Formula, Space group, Functional, Remark, E_f [eV per atom]
Cu₅Mo, R32, DFT (LDA), doubtful: it includes the strain energy of another functional's geometry, 0.3
Y₂NO, R3̄m, SevenNet-0 (machine-learned potential), -, -2.3
ZnCaSbH, R3̄m, DFT (PBEsol), -, -0.5
Mo₅Nb, C2/m, PET-OMAD-S (machine-learned potential), -, 0.0